Task: estimate the PBE0-D3(BJ)//ωB97X-D3(BJ) result for ion-pair dissociation of gaseous CI into C⁺ and I⁻ by electron impact (remark: not checked against measurements).
Answer: thermochemical reaction threshold ΔE(0 K) 11.41 eV

Task: estimate the B2GP-PLYP-D3(BJ)//ωB97X-D3(BJ) result for the gas-phase dissociative electron attachment e⁻ + InHEt2 → InHEt⁻ + C2H5 (remark: not checked against measurements).
Answer: thermochemical reaction threshold ΔE(0 K) 1.15 eV

Q: What does ωB97M-V//ωB97X-D3(BJ) give for the gas-phase ion-pair formation e⁻ + TaS → Ta⁺ + S⁻ + e⁻ (remark: not checked against measurements; a ground state's spin is unsure; an atom's spin-orbit lowering may be too small)?
A: The thermochemical reaction threshold ΔE(0 K) is 10.81 eV.

Q: What does CCSD(T)//ωB97X-D3(BJ) give for the gas-phase dissociative ionization e⁻ + CoOBr2 → CoOBr⁺ (rearranged) + Br + 2 e⁻ (remark: not checked against measurements; some of this molecule's thresholds have a large triples correction)?
A: The thermochemical reaction threshold ΔE(0 K) is 11.78 eV.

Task: estimate the ωB97M-V//ωB97X-D3(BJ) result for the gas-phase dissociative ionization e⁻ + GaMe(tBu) → Ga(tBu) + CH3⁺ + 2 e⁻ (remark: not checked against measurements).
Answer: thermochemical reaction threshold ΔE(0 K) 11.18 eV

Task: estimate the PBE0-D3(BJ)//ωB97X-D3(BJ) result for F⁺ fragment ion production via e⁻ + SnH$_2$F$_2$ → SnH$_2$F + F⁺ + 2e⁻ in the gas phase (remark: not checked against measurements).
Answer: thermochemical reaction threshold ΔE(0 K) 22.32 eV

Q: What does B2GP-PLYP-D3(BJ)//ωB97X-D3(BJ) give for the gas-phase dissociative ionization e⁻ + Hf(OiPr) → Hf⁺ + OiPr + 2 e⁻ (remark: not checked against measurements; an atom's spin-orbit lowering may be too small)?
A: The thermochemical reaction threshold ΔE(0 K) is 11.92 eV.

Q: What does ωB97M-V//ωB97X-D3(BJ) give for the gas-phase ion-pair formation e⁻ + TiCl3(OPh) → TiCl2(OPh)⁺ + Cl⁻ + e⁻ (remark: not checked against measurements; a ground state's spin is unsure)?
A: The thermochemical reaction threshold ΔE(0 K) is 8.46 eV.

Task: estimate the B2GP-PLYP-D3(BJ)//ωB97X-D3(BJ) result for the gas-phase ion-pair dissociation e⁻ + WH$_2$F$_4$ → WH$_2$F$_3$⁺ + F⁻ + e⁻ (remark: not checked against measurements).
Answer: thermochemical reaction threshold ΔE(0 K) 10.06 eV

Task: estimate the ωB97M-V//ωB97X-D3(BJ) result for the gas-phase dissociative ionization e⁻ + InH2(NHMe) → InH(NHMe) + H⁺ + 2 e⁻ (remark: not checked against measurements).
Answer: thermochemical reaction threshold ΔE(0 K) 16.55 eV

Task: estimate the r2SCAN-D4//ωB97X-D3(BJ) result for the gas-phase ion-pair dissociation e⁻ + OCH$_3$ → CH$_3$⁺ + O⁻ + e⁻ (parent molecule: methoxy radical) (remark: not checked against measurements).
Answer: thermochemical reaction threshold ΔE(0 K) 12.56 eV

Task: estimate the B2GP-PLYP-D3(BJ)//ωB97X-D3(BJ) result for the gas-phase dissociative ionization e⁻ + HfCl3(NHMe) → HfCl3 + NHMe⁺ (rearranged) + 2 e⁻ (remark: not checked against measurements).
Answer: thermochemical reaction threshold ΔE(0 K) 10.44 eV